First-principles data

According to PET-OMat-S (machine-learned potential), GaAl3BAs5 (R3m) has a C$_{44}$ of 38.15 GPa, a VRH Poisson's ratio of 0.251, an empirical Vickers hardness estimate of 6.383 GPa, a v$_L$ (polycrystal) of 5.573 km s⁻¹, an aggregate shear-wave velocity V$_S$ of 3.212 km s⁻¹ and an elastic Debye temperature θ$_D$ of 380.5 K.
According to PET-OMat-S (machine-learned potential), Eu2Ag6AlGa3 (P-6m2) has a C$_{44}$ of 27.47 GPa, a VRH Poisson's ratio of 0.314, a v$_L$ (polycrystal) of 3.551 km s⁻¹, an aggregate shear-wave velocity V$_S$ of 1.849 km s⁻¹ and an elastic Debye temperature θ$_D$ of 223.7 K.